DFT results

Calculations on Fr4CdP2 in R-3m with DFT-r2SCAN yield a bulk modulus K of 13 GPa.
Calculations on YRu2GeP in I4mm with MACE-MPA-0 (machine-learned potential) yield a bulk modulus K of 142 GPa.
Calculations on Cu₄SnZn in P-1 with PET-OMat-S (machine-learned potential) yield a bulk modulus K of 102 GPa.
Calculations on Fe₂NNiPt in P4/mmm with MACE-MPA-0 (machine-learned potential) yield a bulk modulus K of 161 GPa.
With Stillinger-Weber (force field), we obtain for Hg2CdSTe2 in I-4m2 a bulk modulus K of 49 GPa.
With PET-OMat-S (machine-learned potential), we obtain for GaPd₂Y₄Zn in R-3m (lattice parameters set to Y₄Cu₂ZnGa values) a bulk modulus K of 78 GPa.
Calculations on LaRh₂ScTe₂ in P-4m2 with PET-OMat-S (machine-learned potential) yield a bulk modulus K of 92 GPa.
Calculations on CdCu₄Ti in F-43m (lattice parameters set to ZrCu₄Cd values) with DFT-PBEsol yield a bulk modulus K of 114 GPa.
Calculations on C₂Ge₃Pb in P3m1 with PET-OMat-S (machine-learned potential) yield a bulk modulus K of 75 GPa.
With DFT-r2SCAN, we obtain for simple cubic silicon a bulk modulus K of 102 GPa. When Si (Fd-3m) is measured, the bulk modulus is 98.8 GPa (300 K).
Calculations on Cu₂In₂Pd in R-3m with PET-OMat-S (machine-learned potential) yield a bulk modulus K of 99 GPa.
With SevenNet-0 (machine-learned potential), we obtain for Ba₄CuMnSi₆ in Fmm2 (remark: not the ground state) a bulk modulus K of 45 GPa.